Crystal	Symmetry	Theory	Volume [Å³ per atom]
monoclinic Ba4AuPTeS	Pm	GGA-PBEsol	36.1